First-principles data

Within perturbation theory (r2SCAN), MoSI [F-43m] (temperature: 900, bands: hse06, carriers: electrons, doping: 19) is found to have an ε_inf specified in the AMSET settings of 8.5.
InNaSb2 [P-42_1m] (temperature: 600, bands: hse06, carriers: holes, doping: 19) was studied in perturbation theory (r2SCAN), where its ε_inf specified in the AMSET settings equals 14.2.
Within perturbation theory (r2SCAN), Sb2Se3 [P2_1/m] (temperature: 600, bands: hse06, carriers: electrons, doping: 19) is found to have an ε_inf specified in the AMSET settings of 18.5.
Within perturbation theory (r2SCAN), Sn3InNaGe2 [P2_12_12] (temperature: 300, bands: hse06, carriers: electrons, doping: 19) is found to have an ε_inf specified in the AMSET settings of 19.5.
Mg2YBaLi3Sb4 [P3m1] (temperature: 600, bands: hse06, carriers: electrons, doping: 19) was studied in perturbation theory (r2SCAN), where its ε_inf specified in the AMSET settings equals 10.5.
Within perturbation theory (r2SCAN), GaRbSb4 [Pnma] (temperature: 600, bands: hse06, carriers: electrons, doping: 19) is found to have an ε_inf specified in the AMSET settings of 11.1.
ordered ZnTe0.8S0.2 [Imm2] was studied in perturbation theory (r2SCAN), where its ε_inf specified in the AMSET settings equals 7.5.
ordered Mg0.5Cd0.5Te2 [R-3] (temperature: 900, bands: hse06, carriers: electrons, doping: 19) was studied in perturbation theory (r2SCAN), where its ε_inf specified in the AMSET settings equals 10.5.
Zn2AuInSn2Te8 [P-4] (temperature: 600, bands: hse06, carriers: electrons, doping: 19) was studied in perturbation theory (r2SCAN), where its ε_inf specified in the AMSET settings equals 10.8.
As2Se3 [C2/m] was studied in perturbation theory (r2SCAN), where its ε_inf specified in the AMSET settings equals 17.5.
Cu3NaO2 [Ibam] (temperature: 900, bands: hse06, carriers: electrons, doping: 19) was studied in perturbation theory (r2SCAN+U), where its ε_inf specified in the AMSET settings equals 5.6.
Nb2Au3Cu3Se8 [R3m] (temperature: 600, bands: hse06, carriers: holes, doping: 19) was studied in perturbation theory (r2SCAN), where its ε_inf specified in the AMSET settings equals 7.4.
Within perturbation theory (r2SCAN), half-Heusler BiNiY [F-43m] (temperature: 300, bands: hse06, carriers: holes, doping: 19) is found to have an ε_inf specified in the AMSET settings of 19.6.
PdBr2 [Pnnm] (temperature: 600, bands: hse06, carriers: electrons, doping: 19) was studied in perturbation theory (r2SCAN), where its ε_inf specified in the AMSET settings equals 6.4.
Within perturbation theory (r2SCAN), CdBa2AsP [Cmc2_1] is found to have an ε_inf specified in the AMSET settings of 9.1.
ScGe2SbTe6 [R3] (temperature: 600, bands: hse06, carriers: electrons, doping: 19) was studied in perturbation theory (r2SCAN), where its ε_inf specified in the AMSET settings equals 12.9.
Within perturbation theory (r2SCAN), AgInSe2O8 [C2/m] is found to have an ε_inf specified in the AMSET settings of 3.3.
Within perturbation theory (r2SCAN), Nb3Sb2Te5 [I-43m] (temperature: 600, bands: hse06, carriers: holes, doping: 19) is found to have an ε_inf specified in the AMSET settings of 21.5.
As2Te2Se [R-3m] (temperature: 600, bands: hse06, carriers: holes, doping: 19) was studied in perturbation theory (r2SCAN), where its ε_inf specified in the AMSET settings equals 33.9.
Zr7I6Br8 [R3] (temperature: 900, bands: hse06, carriers: holes, doping: 19) was studied in perturbation theory (r2SCAN), where its ε_inf specified in the AMSET settings equals 9.7.
PdSeS [Pca2_1] (temperature: 900, bands: hse06, carriers: electrons, doping: 19) was studied in perturbation theory (r2SCAN), where its ε_inf specified in the AMSET settings equals 13.7.
BiTlS4 [Ibca] (temperature: 900, bands: hse06, carriers: electrons, doping: 19) was studied in perturbation theory (r2SCAN), where its ε_inf specified in the AMSET settings equals 10.9.
Ca3Sb2 [Pnma] (temperature: 900, bands: hse06, carriers: holes, doping: 19) was studied in perturbation theory (r2SCAN), where its ε_inf specified in the AMSET settings equals 8.9.
Within perturbation theory (r2SCAN), SnMg11As8 [P-3m1] (temperature: 900, bands: hse06, carriers: electrons, doping: 19) is found to have an ε_inf specified in the AMSET settings of 10.9.